* Al2Cu2La (I4/mmm): r2SCAN meta-GGA volume 19 Å³ per atom
* SrCa2Hg (Cmcm): r2SCAN meta-GGA volume 38 Å³ per atom